First-principles data

When PbSc3Te2 (Immm, orthorhombic) is calculated with r2SCAN+rVV10, the shear elastic modulus is 40 GPa and the E-modulus is 99 GPa.
When TaMoS4 (Pm, monoclinic) is calculated with r2SCAN+D4, the shear elastic modulus is 36 GPa and the E-modulus is 87 GPa.
We ran DFT-r2SCAN on CuBeGaSe3 (C2221) and found that its shear elastic modulus is 38 GPa and its E-modulus is 98 GPa.
When NdPd2Pt3 (P6/mmm) is calculated with DFT-r2SCAN, the shear elastic modulus is 71 GPa and the E-modulus is 189 GPa.
When Li2PdSn (Fm-3m, cubic) is calculated with r2SCAN+rVV10, the shear elastic modulus is 23.6 GPa and the E-modulus is 63.4 GPa.
When pyrochlore Y2Ge2O7 (Fd-3m) is calculated with DFT-r2SCAN, the shear elastic modulus is 124 GPa and the E-modulus is 312 GPa.
When La2O2(O2) (C2/m) is calculated with DFT-r2SCAN, the shear elastic modulus is 53 GPa and the E-modulus is 141 GPa.
When zircon-type tantalum borate is calculated with DFT-r2SCAN, the shear elastic modulus is 171 GPa and the E-modulus is 432 GPa.
When rubicline (RbAlSi3O8) is calculated with r2SCAN+rVV10, the shear elastic modulus is 30 GPa and the E-modulus is 77 GPa.
We ran r2SCAN+rVV10 on BaCuSn3 (I4mm, tetragonal) and found that its shear elastic modulus is 26.9 GPa and its E-modulus is 69.6 GPa.
When CdIn4Sb4S (R3m, rhombohedral) is calculated with r2SCAN+rVV10, the shear elastic modulus is 21 GPa and the E-modulus is 55 GPa.
We ran DFT-r2SCAN on La3O3(PO4) (C2/m) and found that its shear elastic modulus is 38 GPa and its E-modulus is 97 GPa.
We ran DFT-r2SCAN on Bi5Al2O12 (C2/m, monoclinic) and found that its shear elastic modulus is 50 GPa and its E-modulus is 132 GPa.
We ran r2SCAN+rVV10 on PbZnF6 (R-3, rhombohedral) and found that its shear elastic modulus is 25 GPa and its E-modulus is 61 GPa.
When Rh5Pt2 (C2/m) is calculated with DFT-r2SCAN, the shear elastic modulus is 141 GPa and the E-modulus is 363 GPa.
When La3Ni3Zn (Cmcm, orthorhombic) is calculated with DFT-PBEsol, the shear elastic modulus is 12 GPa and the E-modulus is 34 GPa.